Computed values

At the PBEsol level, orthorhombic AgSbS in Pmn2<sub>1</sub>, orthorhombic shows a volume of 22.4 Å³ per atom.